Calculated properties

process GaCl3(CO)(g) + e⁻ → GaCl2(CO)(g) + Cl⁺(g) + 2e⁻ / B2GP-PLYP-D3(BJ)//ωB97X-D3(BJ) (remark: not checked against measurements) / thermodynamic energy threshold E_thr at 0 K 17.15 eV